## Ga3Al2P4Sb [R3m], (11-20) surface, 3.9 Å film
GGA-PBEsol results
E_vac − E_VBM: 5.5 eV

## BaIn2Te4(101) surface [P4/nbm], 5.4 Å slab
LDA results
E_vac − E_VBM: 5.2 eV

## InCrS3, neutral point defect Cr_In in a sheet, 20-atom supercell
HSE06 results
remark: doubtful
E_vac − E_VBM: 6.8 eV

## ScIn4N5, (100) film, about 7 Å thick ({310} on the underlying cubic axes), with Ga for the outermost In
r²SCAN results
E_vac − E_VBM: 5.1 eV

## CsGaP [Immm], (100) surface, 7.7 Å film
LDA results
E_vac − E_VBM: 3.6 eV

## CdHg2Zn2S5 [R3m], (11-20) surface, 8.0 Å film
PBEsol+D3(BJ) results
E_vac − E_VBM: 5.9 eV

## Ag2S3(010) surface [Fdd2], 12.3 Å slab
vdW-DF2 results
E_vac − E_VBM: 5.9 eV

## IrPS3Se [C2/m], atomically thin sheet, 1-layer slab
HSE06+D3 results
E_vac − E_VBM: 6.4 eV

## Fr2NbSeBr5 [I4mm], (100) surface, 3.8 Å film
r²SCAN results
E_vac − E_VBM: 6.2 eV

## FeTeO3F(001) surface [P21/c], 18.5 Å slab
HSE12s results
remark: not the ground state
E_vac − E_VBM: 7.0 eV

## RbCl2F [P4/mmm], (110) surface, 16.8 Å film
EV93 results
E_vac − E_VBM: 5.9 eV

## CsZnInP2(010) surface [C2/m], 8.3 Å slab
LDA results
E_vac − E_VBM: 3.7 eV

## CsIF(110) surface [I4/mmm], 9.3 Å slab
PBEsol+D3 results
E_vac − E_VBM: 5.0 eV

## InHBr(001) surface [C2/m], 13.4 Å slab
TM results
E_vac − E_VBM: 5.2 eV

## ordered Mg0.2Cd0.8O(100) surface [I-4], 7.8 Å slab
HSE03 results
E_vac − E_VBM: 6.1 eV

## ordered Mg0.5Cd0.5Se0.75Te0.25(11-20) surface [R3m], 4.3 Å slab
GGA-PBEsol results
E_vac − E_VBM: 6.0 eV

## ordered Sr0.5Ca0.5CrO4(100) surface [I-4m2], 7.4 Å slab
GGA-PBEsol results
E_vac − E_VBM: 7.3 eV

## PbZnTe2 [R3m], atomically thin sheet, 3 layers thick
sX-LDA results
remark: doubtful
E_vac − E_VBM: 5.6 eV

## ZrSnS4, neutral point defect Va_Zr in a sheet, 36-atom supercell
GGA-PBEsol results
remark: doubtful
E_vac − E_VBM: 6.3 eV

## MgPbSnSe3(11-20) surface [P3m1], 6.2 Å slab
r²SCAN results
E_vac − E_VBM: 4.7 eV

## In5AlAs6(10-10) surface [P31m], 6.4 Å slab
GGA-PBEsol results
E_vac − E_VBM: 5.2 eV

## Ba6PtS5(010) surface [C2/m], 6.7 Å slab
r²SCAN+rVV10 results
E_vac − E_VBM: 3.7 eV

## MgAcReO6(11-20) surface [P312], 5.2 Å slab
TASK results
E_vac − E_VBM: 6.2 eV

## Cs2Li3I5 [C2/m], (010) surface, 9.3 Å film
HSE03+SOC results
E_vac − E_VBM: 6.0 eV